Simulation summary

Compound  Space group  Case  Functional  Result
NiGeTeO6  P4_2nm, #102  -  r2SCAN+U  shear modulus G 113 GPa; Young's modulus 287 GPa
RbCo3O6  C2/m, #12  -  r2SCAN meta-GGA  B_0 75 GPa
La2Ni2Ag  Cmmm, #65  -  r2SCAN meta-GGA  crystallographic density D_x 7.61 g/cc; energy above the lowest-energy combination of other phases -12 meV atom⁻¹; E_coh per atom 4.30 eV per atom; total DOS at the Fermi energy 0.80 per eV per atom
NaGeSbO5  C2/c, #15  -  G0W0 from r2SCAN  calculated direct–fundamental quasiparticle gap difference (G₀W₀, electron–hole interaction neglected) 0.00 eV
Ba3InN  C2/m, #12  (310) surface  r2SCAN meta-GGA  work function φ 2.64 eV
copper molybdate-III  P-1, #2  -  r2SCAN+U  magnetic moment per atom 0.00 Bohr magnetons per atom
L10 NiCu  -  (110) surface  r2SCAN meta-GGA  work function φ 4.81 eV
Sn8Ge56Cl  P-42m, #111  nonmagnetic calculation  r2SCAN meta-GGA  mean atomic volume 24.4 Å³/atom